Task: estimate the hybrid DFT (HSE06) result for AlGaCu₂S₄ [P1, triclinic].
Answer: density 3.868 g cm⁻³, mean NN distance 2.245 Å, a-axis length 6.518 Å, unit-cell parameter b 6.531 Å and length of lattice vector c 7.536 Å

Q: What does PET-MAD-S 1.6 (machine-learned potential) give for Al₃B₄N₇ [R3m, rhombohedral] (ε_[11-20] = -0.5%, uniaxial)?
A: The volume is 7.8 Å^3/atom.

Task: estimate the DFT (r2SCAN) result for Rb4ZrTiAs4 [I222].
Answer: volume 35.7 Å^3/atom

Task: estimate the DFT (PBEsol) result for SnAlLaCa [Amm2, orthorhombic] (at the lattice parameters of CaLaGaSn).
Answer: compression modulus 56 GPa

Task: estimate the DFT (r2SCAN) result for Fe₂Ca₃O₅Br₂ [I4/mmm, tetragonal].
Answer: formation enthalpy -2.37 eV/atom

Task: estimate the PET-MAD-S 1.6 (machine-learned potential) result for Cs2KPb2Cl8 [P-1].
Answer: formation enthalpy -1.67 eV/atom

Q: What does hybrid DFT (HSE06) give for La3Ni2S6 [I4/mmm] (-1.2% biaxial strain in the (001) plane)?
A: The strain energy is 3.910 meV/atom and the average in-plane stress (σxx + σyy)/2 (tensile > 0) is -2.413 GPa.

Task: estimate the DFT (PBEsol) result for Ti2AlC MAX phase [P63/mmc] (+1.5% biaxial strain in the (10-10) plane).
Answer: volume 14.0 Å^3/atom

Task: estimate the WC result for FeNaP [P4/nmm, tetragonal] (P = 1.5 GPa).
Answer: computed E_gap 0.00 eV

Task: estimate the PBEsol+D3(BJ) result for C₁₃H₆Se₁₂ [P-1, triclinic] (remark: doubtful: the gap is so narrow that the bands may be inverted).
Answer: effective mass of electrons 1.84 m₀

Q: What does DFT (PBEsol) give for HgMg₂S₂Te [Imm2, orthorhombic] (remark: without LO-TO splitting)?
A: The ω_max(Γ) is 333 cm-1.

Task: estimate the MACE-MPA-0 (machine-learned potential) result for CdHgMg₂Se₄ [P3m1, trigonal].
Answer: single-crystal elastic constant C44 13.76 GPa, Poisson's ratio (Hill) 0.339, longitudinal sound velocity vl (polycrystalline) 3.589 km s⁻¹, isotropic aggregate VS 1.770 km s⁻¹ and θD from elastic constants 192.8 K

Task: estimate the sX-LDA result for MgAu₂ [P6₃/mmc, hexagonal].
Answer: electronic DOS in a window of about ±0.2 eV centered on the Fermi energy 0.265 states/eV per atom

Q: What does hybrid DFT (HSE06) give for MoOs3 [Pmmn] (+1.5% biaxial strain in the (100) plane, other dimensions held)?
A: The computed E_gap is 0.00 eV.

Task: estimate the hybrid DFT (HSE06) result for Pt2In [P63/mmc] (-2% biaxial strain in the (0001) plane).
Answer: computed E_gap 0.00 eV

Q: What does PET-OMat-S (machine-learned potential) give for V2Fe [I4/mmm] (remark: without LO-TO splitting)?
A: The ω_max(Γ) is 344 cm-1.